{"formula": "the reaction MoO2I2* → MoOI2* + O* on Mo(110) precovered with 10.7 H per nm²", "case": "1.12 nm² cell", "xc": "optB88-vdW//rev-vdW-DF2", "remark": "the same calculation in rev-vdW-DF2 missed its lab check on clean surfaces' barriers; it may split as it lands", "Ea from the adsorbed reactant [eV]": 0.23}
{"formula": "AlI3* → AlI2* + I* step on an Al3Sc(111) slab with Al/Sc termination and 2.5 acac per nm² already adsorbed", "case": "2.03 nm² cell, acac: acetylacetonate", "xc": "rev-vdW-DF2", "remark": "this method missed its lab check on clean surfaces' barriers; the layer rearranges into a higher form than its reference, and a lower one may exist; an adsorbed state may be short-lived", "Ea from the adsorbed reactant [eV]": 0.03}
{"formula": "conversion of adsorbed CH3CH2OH to adsorbed CH3CH2O plus adsorbed hydrogen on Rh(111) covered beforehand by 1.3 hfac per nm²", "case": "1.57 nm² cell, hfac: hexafluoroacetylacetonate", "xc": "rev-vdW-DF2", "remark": "this method missed its lab check on clean surfaces' barriers", "Ea from the adsorbed reactant [eV]": 1.13, "ETS − E(separately adsorbed products) [eV]": 1.11}
{"formula": "reaction Ir(EtCp)(cod)* → Ir(cyclo[CCH2CH2CHCHCH2CH2CH])(EtCp)* + H* on Ir(211) precovered with 7.7 O per nm²", "case": "1.82 nm² cell, cod: 1,5-cyclooctadiene", "xc": "RPBE//rev-vdW-DF2", "remark": "the barrier may be too high, as the path starts above the reactants' lowest state", "Ea from the adsorbed reactant [eV]": 2.78}
{"formula": "the reaction cyclo[CH(SiH2)CHCHCHCH]* → (Cp)* + SiH2* on Si-terminated HfSi(210) (axes b < c < a)", "xc": "r2SCAN+rVV10//rev-vdW-DF2", "remark": "the same calculation in rev-vdW-DF2 missed its lab check", "Ea from the adsorbed reactant [eV]": 0.40}
{"formula": "CH2CC* → CH2* + C2* on Al-terminated NiAl(100)", "xc": "r2SCAN+rVV10//rev-vdW-DF2", "remark": "the same calculation in rev-vdW-DF2 missed its lab check", "Ea from the adsorbed reactant [eV]": 1.80}
{"formula": "formation of CH2OH* and H* from CH3OH* on the Ru(0001) slab with Cp preadsorbed at a surface density of 1.3 nm⁻²", "case": "1.59 nm² surface supercell", "xc": "rev-vdW-DF2", "remark": "this method missed its lab check on clean surfaces' barriers", "Ea from the adsorbed reactant [eV]": 0.69, "ETS − E(separately adsorbed products) [eV]": 0.96}
{"formula": "reaction Cu(hfac)(cod)* → Cu(hfac)* + cod* on Al-terminated θ-CuAl2(001) precovered with 21.9 Cu per nm²", "case": "1.83 nm² cell, cod: 1,5-cyclooctadiene, hfac: hexafluoroacetylacetonate", "xc": "optB88-vdW//rev-vdW-DF2", "remark": "the same calculation in rev-vdW-DF2 missed its lab check on clean surfaces' barriers; the surface itself rearranges; the layer rearranges into a lower form than its reference; an adsorbed state may be short-lived; it may split as it lands; the barrier may be far too high, as the path may not begin at the reactant's lowest pose; counts from the reactant's rearranged layer; the top may be too high, as its layer is in a higher form than the reactant's; the layer is metastable; only an estimate, as no saddle converged", "Ea from the adsorbed reactant [eV]": 0.48}